compound	theory	remark	refractive index (RI)	refractive index anisotropy (Δn)	experiment
ceria (cerium(IV) oxide)	BLYP	of the electrons alone, at long wavelengths	2.82	0.000	refractive index 2.2 (fluorite, infrared)
fergusonite lanthanum niobate	HSEsol	of the electrons alone, at long wavelengths	2.07	0.100	refractive index 2.187 (fergusonite, single crystal, greatest principal value)